{"formula": "Nb3GaC2", "sg": "P63/mmc", "xc": "DFT-LDA", "N(E) within ~0.4 eV of EF [states/eV per atom]": 0.316}
{"formula": "PdSn", "sg": "Pnma", "xc": "DFT-LDA", "N(E) within ~0.4 eV of EF [states/eV per atom]": 0.261}
{"formula": "NiPtAg4Cu10", "sg": "Pm", "case": "+3% uniaxial strain along [001], other dimensions held", "xc": "hybrid DFT (HSE06)", "N(E) within ~0.4 eV of EF [states/eV per atom]": 0.266}
{"formula": "LuPdAl", "sg": "Pnma", "xc": "DFT (PBEsol)", "N(E) within ~0.4 eV of EF [states/eV per atom]": 0.478}